Crystal, Symmetry, System, Theory, Remark, Result
La2Pd6B, R-3m, -, SevenNet-0 (machine-learned potential), doubtful: it relaxed to a cell whose proportions differ from the given one's by over 8%, V/N 17.6 A^3/atom
Zn₃Sb₂, "P-1, no. 2", "(1 0 0) slab, 4.2 Å slab", hybrid DFT (HSE06), -, calculated band-gap energy 1.36 eV
GeAl₂O₄, "Ama2, no. 40", "neutral Ge vacancy, 42 atoms per supercell, pure elements as reference", DFT (PBEsol), -, formation enthalpy 4.73 eV
MnFe₃PtPd, "Pmm2, no. 25", "(1 1 0) slab, 6.4 Å slab", DFT (r2SCAN), -, density of states N(E) averaged over approximately E_F ± 0.2 eV 0.558 states/eV per atom; spin polarisation of the electronic states near the Fermi level -41.96 %; maximum spin magnetic moment on a single atom 4.097 Bohr magnetons
ScHfNi, Pnma, -, optB86b-vdW, doubtful: it includes the strain energy of another functional's geometry, formation energy -0.38 eV/atom
Co₃GaAl₂, "P4/mmm, no. 123", "(1 1 0) slab, 4.0 Å slab", PBEsol+SOC, -, γ_surf 2.30 J/m²
LaAsP, P21/c, "(001) surface, 10.1 Å film", hybrid DFT (HSE06), -, calculated band-gap energy 0.51 eV
Rb₂ReBr₆, "Fm-3m, no. 225", "(1 1 1) slab, 12.1 Å slab", hybrid DFT (HSE06), not the ground state, calculated band-gap energy 2.84 eV